r2SCAN+rVV10//rev-vdW-DF2 run on decomposition of surface-bound CH₃CH₂OH to surface-bound CH₂CH₂OH and H on Ir(111) with 7.8 coadsorbed Cl atoms per nm², surface cell area 1.03 nm² (remark: the same calculation in rev-vdW-DF2 missed its lab check on clean surfaces' barriers; the layer rearranges into a higher form than its reference, and a lower one may exist; the barrier may be too high, as the path starts above the reactants' lowest state; the search may have missed a lower arrangement of the layer) finished: barrier height from the adsorbed reactant to the transition state = 1.36 eV, reverse activation barrier from the separately adsorbed products = 0.36 eV
RPBE//rev-vdW-DF2 run on (CH₃)₂NNH₂* decomposition to CH₃N(CH₂)NH₂* and H* on the (111) face of rhodium carrying 1.9 acetylacetonate groups per square nanometer, 1.57 nm² cell, acac: acetylacetonate (remark: the barrier may be too high, as the path starts above the reactants' lowest state) finished: barrier height from the adsorbed reactant to the transition state = 0.95 eV
r2SCAN+rVV10//rev-vdW-DF2 run on SiHCl₃* → SiHCl₂* + Cl* reaction on CO-precovered (6.2 CO/nm²) RuSi(110) of CsCl type with Ru/Si termination, surface cell area 0.97 nm² (remark: the same calculation in rev-vdW-DF2 missed its lab check on clean surfaces' barriers; DFT didn't follow the whole path) finished: barrier height from the adsorbed reactant to the transition state = 1.27 eV, transition-state energy relative to the gas-phase reactant = 0.62 eV
optB88-vdW//rev-vdW-DF2 run on the reaction Cu(P(CH3)3)(Cp)* → Cu(Cp)* + P(CH3)3* on Al-terminated θ-CuAl2(001) precovered with 16.4 H per nm², 1.83 nm² cell (remark: the same calculation in rev-vdW-DF2 missed its lab check on clean surfaces' barriers; the surface itself rearranges; the layer rearranges into a higher form than its reference, and a lower one may exist; may include a further rebuilding of the surface) finished: barrier height from the adsorbed reactant to the transition state = 0.39 eV, transition-state energy relative to the gas-phase reactant = -0.57 eV, transition-state destabilization relative to the clean surface, both energies referenced to the gas (positive = less stable) = 1.01 eV
optB88-vdW//rev-vdW-DF2 run on the reaction H2O* → OH* + H* on Mo(321) precovered with 9.0 CO per nm², 1.11 nm² cell (remark: the same calculation in rev-vdW-DF2 missed its lab check on clean surfaces' barriers; the layer rearranges into a higher form than its reference, and a lower one may exist; the layer has a lower arrangement that the search missed; the search may have missed a lower arrangement of the layer) finished: barrier height from the adsorbed reactant to the transition state = 1.10 eV
RPBE//rev-vdW-DF2 run on the reaction CH3CH2I* → C2H5* + I* on Ru(0001) precovered with 5.9 CH3 per nm², 1.02 nm² cell finished: barrier height from the adsorbed reactant to the transition state = 0.21 eV, reverse activation barrier from the separately adsorbed products = 1.27 eV, transition-state destabilization relative to the clean surface, both energies referenced to the gas (positive = less stable) = 0.54 eV
rev-vdW-DF2 run on the reaction SiF2CH3* → CH3* + SiF2* on Mo/Si-terminated tetragonal MoSi2(110) (remark: this method missed its lab check) finished: barrier height from the adsorbed reactant to the transition state = 0.93 eV
r2SCAN+rVV10//rev-vdW-DF2 run on the reaction SiH2Cl2* → SiH2Cl* + Cl* on Si-terminated NbSi2(10-12) precovered with 3.9 N(CH3)2 per nm², 1.53 nm² cell (remark: the same calculation in rev-vdW-DF2 missed its lab check on clean surfaces' barriers; an adsorbed state may be short-lived; it may split as it lands; the barrier may be far too high, as the path may not begin at the reactant's lowest pose; the layer rearranges into a higher form than its reference, and a lower one may exist; getting through the layer probably has a higher barrier; the saddle is mainly another motion than the bond's breaking; further bonds break past the saddle) finished: barrier height from the adsorbed reactant to the transition state = 0.40 eV
RPBE//rev-vdW-DF2 run on the reaction Si3H8* → SiH3SiH2SiH2* + H* on Si-terminated IrSi(011) (axes b < a < c) precovered with 8.9 Cl per nm², 1.57 nm² cell (remark: the saddle has no imaginary mode on a rigid slab; DFT didn't follow the whole path; the reactant is unbound in this method, so this means little) finished: barrier height from the adsorbed reactant to the transition state = 1.16 eV
RPBE//rev-vdW-DF2 run on SiH₂I₂* → SiHI₂* + H* on Co/Si-terminated CoSi(100) with 2.6 acac per nm², 1.56 nm² cell, acac: acetylacetonate (remark: it may split as it lands; the reactant is unbound in this method, so this means little) finished: barrier height from the adsorbed reactant to the transition state = 0.17 eV
r2SCAN+rVV10//rev-vdW-DF2 run on reaction Al(hfac)(CH3)2* → Al(CH3)2* + hfac* on Al/Cu-terminated η2-CuAl(001) (axes b < c < a), hfac: hexafluoroacetylacetonate (remark: the same calculation in rev-vdW-DF2 missed its lab check; the path may rise further; a lower path, on which other bonds change too, may exist; only an estimate, as no saddle converged) finished: barrier height from the adsorbed reactant to the transition state = 1.12 eV, transition-state energy relative to the gas-phase reactant = -1.93 eV
rev-vdW-DF2 run on the reaction SiBr2CH3* → SiBrCH3* + Br* on Si/Ti-terminated C54-TiSi2(131) (axes a < b < c) (remark: this method missed its lab check) finished: barrier height from the adsorbed reactant to the transition state = 0.02 eV
RPBE//rev-vdW-DF2 run on NH* dissociation to H* and N* on the Al/Ru-terminated RuAl(110) surface finished: barrier height from the adsorbed reactant to the transition state = 1.24 eV
optB88-vdW//rev-vdW-DF2 run on elementary step SiFN(CH₃)₂(ad) → N(CH₃)₂(ad) + SiF(ad) on HfSi(210) terminated by Si atoms (axis order b < c < a) (remark: the same calculation in rev-vdW-DF2 missed its lab check; the saddle has no imaginary mode on a rigid slab) finished: barrier height from the adsorbed reactant to the transition state = 1.11 eV
rev-vdW-DF2 run on MoCl dissociation (MoCl* → Mo* + Cl*) on Mo₃Si(110), Si terminated, at an Si precoverage of 5.9 per nm², surface cell area 1.35 nm² (remark: this method missed its lab check on clean surfaces' barriers; the surface itself rearranges; the top lies below the separated reactants or products) finished: barrier height from the adsorbed reactant to the transition state = 0.32 eV, transition-state destabilization relative to the clean surface, both energies referenced to the gas (positive = less stable) = -0.35 eV
r2SCAN+rVV10//rev-vdW-DF2 run on the reaction CH2N* → HCN* + H* on Co/Si-terminated CoSi2(110) (remark: the same calculation in rev-vdW-DF2 missed its lab check) finished: barrier height from the adsorbed reactant to the transition state = 1.13 eV